Compound & Case & Functional & Remark & Specific resistance added to the clean boundary's [fΩ m²] & Specific resistance [fΩ m²] & Mean electron reflection probability [%] & Landauer conductance per area [×10¹⁵ S/m²] \\
\hline
H at a symmetric tilt GB (Σ11, GB plane (332), rotation axis [1$\bar{1}$0]) in Mo (bcc) & interstitial site, solute coverage 1.07 atoms/nm² & r²SCAN + Landauer transport & this method missed its lab check on pure metals' clean boundaries; may not be converged & -0.002 & 0.913 & 52.3 & 0.5735 \\